Simulation summary

At the WC level, VTiO4 [Cmmm] shows a density of states within about 0.2 eV of the Fermi level of 0.483 states/eV per atom, a spin polarisation near the Fermi level of 99.05 % and a largest spin moment on one atom of 0.840 μB.
According to SevenNet-0 (machine-learned potential), ordered LiTa0.5Nb0.5PI [P-6m2] (remark: without LO-TO splitting) has a top optical phonon of 428 cm⁻¹.
According to Stillinger-Weber (force field), ordered HgS0.25Se0.25Te0.5 [P-42m] has a lowest optical phonon at the zone centre (negative if imaginary) of 53.61 cm⁻¹.
According to DFT (LDA), ordered Cd0.5Mg0.5S0.75Te0.25 [Pmmm] has a density of states within about 0.2 eV of the Fermi level of 0.096 states/eV per atom.
At the DFT-PBEsol level, ordered Sc0.8In0.2N [C2/m] (under uniaxial strain of -0.5% in the [010] direction) shows a lattice constant a of 10.54 Å, a lattice constant b of 3.177 Å, a lattice constant c of 7.797 Å, a density of 5.315 g/cm³, a mean distance to the nearest neighbour of 2.207 Å and a shortest distance from In to its first shell of neighbours of 2.305 Å.
At the DFT-PBEsol level, Sn2Mo2N5F5 [Pm] shows an energy of formation of -0.9 eV per atom.
According to DFT (LDA), ZnTm [Pm-3m] has a net moment of 0.6 μB per atom.
According to DFT (LDA), Te2As2S [C2/m] (under biaxial strain of +1.2% in the (100) plane) has a volume of 25 Å³ per atom.
At the revPBE+D3(BJ) level, LiBSe2 [P3m1] (under biaxial strain of +1.5% in the (0001) plane) shows a calculated band gap of 0.0 eV.
According to DFT-PBE, rutile TiO2 [P4_2/mnm] (remark: doubtful: it includes the strain energy of another functional's geometry) has an energy relative to the P6222 structure of -4.79 meV/atom.
According to WC, ordered Sc0.25In0.5Ga0.25N [P3m1] (under biaxial strain of -1.2% in the (0001) plane) has a hole mass (harmonic mean over directions) of 0.596 m_e.
According to DFT (r2SCAN), Zr6C5N [P-3m1] has a lattice constant a of 3.323 Å, a lattice constant c of 16.24 Å, a density of 6.646 g/cm³ and a mean distance to the nearest neighbour of 2.322 Å.
At the HSEsol level, Sc3Ga2AlN6 [Cm] (at 4 GPa) shows a calculated band gap of 3.2 eV.
At the hybrid DFT (HSE06) level, NiZn2O3 [P-3m1] (under biaxial strain of -3% in the (0001) plane) shows a largest spin moment on one atom of 1.699 μB.
According to DFT-PBE, OsCaS3 [Pm-3m] has a density of states within about 0.2 eV of the Fermi level of 0.975 states/eV per atom, a spin polarisation near the Fermi level of 18.77 %, a largest spin moment on one atom of 1.158 μB and an energy relative to the I4/mcm structure of 323.3 meV/atom.
At the DFT-PBE level, AuCoFeCu [Pmm2] (under biaxial strain of +1.6% in the (001) plane) shows a net moment of 1.2 μB per atom.